First-principles data

Formula	System	Theory	Average bond distance between Al and the carboxyl O of the ligand [Å]	⟨r(Al–N_amine)⟩ [Å]	Number of hydrogen bonds accepted from the solute by outer-shell water molecules	H-bond count with outer waters (solute as acceptor)
aqueous [Al(C2H4NO2)3] complex	octahedral, singlet, ligand bound by 3 amine N and 3 carboxyl O; ligand, in any protonation state: glycinate	B3LYP-D4/C-PCM with 12 explicit outer waters	1.896	2.021	5	6